First-principles data

Crystal	System	Theory	Remark	Initial-state chemical shift of the Zn 1s binding energy from its mean in the defect-free film [eV]
amorphous Ga-Zn oxide (Ga:Zn = 1:5)	Zn atom (neighbours O at 1.93, 1.96, 1.99 and 2.00 Å; nearest metal Zn at 2.93 Å), defect-free, quenched sample 4	r²SCAN	not checked against measurements; a learned potential made the glass	-0.10